Computed values

At the DFT-r2SCAN level, Ni3SSe2 (Cmcm) shows a density of states within about 0.4 eV of the Fermi energy of 1.004 states/eV per atom.

According to DFT-PBE, Sr4AgCuO8 (C2/m) (remark: doubtful) has a density of states within about 0.4 eV of the Fermi energy of 0.354 states/eV per atom.

According to DFT-PBEsol, WN (P6_3mc) has a density of states within about 0.4 eV of the Fermi energy of 0.371 states/eV per atom.

At the DFT-PBE level, NbVO4 (Pmn2_1) (+0.75% uniaxial strain along [010]) shows a density of states within about 0.4 eV of the Fermi energy of 0.435 states/eV per atom, a spin polarization ratio near the Fermi energy of 69.06 % and a maximum spin magnetic moment on a single atom of 1.665 μ_B.

According to RPBE, MnFeNi2 (P4/mmm) (-3% biaxial strain in the (001) plane) has a density of states within about 0.4 eV of the Fermi energy of 0.961 states/eV per atom, a maximum spin magnetic moment on a single atom of 3.059 μ_B, an E_strain of 15.24 meV atom⁻¹ and a direction-averaged in-plane stress σip (positive for tension) of -7.176 GPa.

According to DFT-PBEsol, La2CoIn5Ga5 (I-4m2) (+0.5% biaxial strain in the (100) plane) has a density of states within about 0.4 eV of the Fermi energy of 0.395 states/eV per atom.

According to revPBE+D3(BJ), CuGe2N3 (Cmc2_1) (-1.6% biaxial strain in the (001) plane) has a density of states within about 0.4 eV of the Fermi energy of 0.040 states/eV per atom.

At the DFT-PBE level, CsSb2Se6 (Fd-3m) (at 1.5 GPa) shows a density of states within about 0.4 eV of the Fermi energy of 0.508 states/eV per atom.

At the rVV10 level, Cd3Ge2MgO6 (P4mm) (on the lattice of Cd3Sn2MgO6) (remark: doubtful) shows a density of states within about 0.4 eV of the Fermi energy of 0.113 states/eV per atom.

According to DFT-r2SCAN, TiMo2ReTe8 (P-6m2) has a density of states within about 0.4 eV of the Fermi energy of 0.331 states/eV per atom.

According to PW91, TiNb3O8 (Immm) (at 16 GPa) has a density of states within about 0.4 eV of the Fermi energy of 0.401 states/eV per atom.

According to DFT (LDA), CuMnVF6 (P4_2nm) has a density of states within about 0.4 eV of the Fermi energy of 0.542 states/eV per atom, a spin polarization ratio near the Fermi energy of 88.78 % and a maximum spin magnetic moment on a single atom of 4.390 μ_B.